Computed values

Within DFT (LDA), ordered Sn₂.₅Ge₀.₅C₂ [R3m, #160] (-1.5% (0001) biaxial strain) is found to have a density of states within about 0.2 eV of the Fermi level of 0.226 states/eV per atom.
Within DFT-PBE, CsCl-type LiAg [Pm3̄m, #221] (under uniaxial strain of +2% in the [110] direction) is found to have a density of states within about 0.2 eV of the Fermi level of 0.299 states/eV per atom, an energy relative to the unstrained cell of 0.957 meV/atom and a uniaxial stress, positive in tension of 0.749 GPa.